First-principles data

1. Se [C2/m], under 1 GPa: rVV10 lattice parameter a 7.220 angstrom, length of lattice vector b 3.929 angstrom, c-axis lattice parameter 4.565 angstrom, density 4.795 g/cm^3, nearest-neighbor distance averaged over all atoms 2.358 angstrom, min. Se–1NN distance 2.358 angstrom; vs lab value: Se (hexagonal-rhombohedral, gray, P3121) at ambient pressure: density 4.8 g/cm³
2. TiAuZnAl [F4̄3m]: rev-vdW-DF2 V/N 16.0 Å3/atom